First-principles data

At the dielectric-dependent range-separated hybrid r2SCAN level, F_Se in freestanding 1L WSe$_{2}$ (2H phase, biaxial strain ε = +4%) shows a lowest-energy charge state for a mid-gap Fermi level of 0.00 e, a most positive thermodynamically stable charge of 1 e and a minimum stable defect charge q$_{min}$ of 0.00 e.